{"formula": "aminated monoclinic HfO2(001), with 3.8 bridging NH2 and 3.8 bridging OH per nm²", "case": "etch step *Hf + *OH + HI(g) → *Hf-I + H2O(g) (HI turning OH into H2O), 1.06 nm² cell", "xc": "r2SCAN+rVV10", "remark": "other bonds change too; the surface is metastable, as it has a lower form", "zero-point correction to the reaction energy (from the separated reactants to the separated products) [eV]": 0.05}
{"formula": "Ru(0001) clean surface", "case": "reaction Si2H6 → SiH3* + SiH3* (dissociative adsorption), 1.01 nm² supercell", "xc": "r2SCAN+rVV10", "remark": "other bonds change too", "zero-point correction to the reaction energy (from the separated reactants to the product) [eV]": -0.10}